r²SCAN run on α-FeSi2 on Si(001), with segregated Pt finished: interface energy = 0.87 J/m²
r2SCAN+rVV10 run on cubic HfO2(110) covered by MgWO4(110) finished: work of separation = 2.67 J/m², shortest distance across = 1.99 Å, interface dipole = 0.83 eV
r2SCAN+rVV10 with HSE06 band edges run on Nb3Au(100) contact on WO3(001) (remark: this method failed a lab check: a barrier's change between two metals on one substrate) finished: electron barrier = -0.87 eV, hole barrier = 2.53 eV
r2SCAN with HSE06 band edges run on crystalline RuTi on amorphous HfSiO4 with 4.5 O/nm² between them (remark: a learned potential made the glass; doubtful) finished: hole barrier = 4.391 eV
r2SCAN+rVV10 run on NbSb2(20-1) covered by YIr2(110) finished: work of separation = 3.05 J/m², shortest distance across = 2.53 Å, contact potential = -0.28 eV
r²SCAN run on crystalline Ag3Ta/a-ZrO2, with 7 O/nm² at the interface (remark: a learned potential made the glass) finished: work function of the parted electrode = 5.877 eV, unrelaxed work of separation = 4.724 J/m²
r2SCAN+rVV10 with HSE06 band edges run on Pt(100) contact on Co3O4(100) (remark: this method failed a lab check: a barrier's change between two metals on one substrate) finished: electron barrier = 1.47 eV, hole barrier = 1.74 eV
r2SCAN+rVV10 with HSE06 band edges run on Im-3m Fe(100) on C2/c Ba2ZnO3(001) (remark: this method failed a lab check: a barrier's change between two metals on one substrate) finished: electron barrier = 1.15 eV, hole barrier = 3.32 eV
r2SCAN+rVV10 run on Pm-3m ScRh3(110) on R-3 CaPdF6(01-12) finished: shortest distance across = 1.98 Å, interface dipole = -3.07 eV
r2SCAN+rVV10 with HSE06 band edges run on BaO2(001) with a Sr3Ti2O7(001) overlayer finished: valence offset (film less substrate) = 0.16 eV, conduction offset (film less substrate) = -0.24 eV
r2SCAN+rVV10 run on Dy2O3(110) covered by PdTe2(0001) (remark: this method failed a lab check: work of separation) finished: work of separation = 0.58 J/m²
r2SCAN+rVV10 with HSE06 band edges run on P-62m Pd2Si(11-21) on Pnma YScO3(110) (remark: this method failed a lab check: a barrier's change between two metals on one substrate) finished: electron barrier = 3.08 eV, hole barrier = 3.22 eV